Computed values

| crystal | space group | system | method | remark | result |
|---|---|---|---|---|---|
| cubic BAs | - | (001) plane strained biaxially by +1%, remaining dimensions unchanged | DFT-PBE | - | static εr 10 |
| zinc-blende ZnS | F-43m | - | LAK | doubtful: it includes the strain energy of another functional's geometry | relative energy vs. the R3m polymorph 0.55 meV per atom |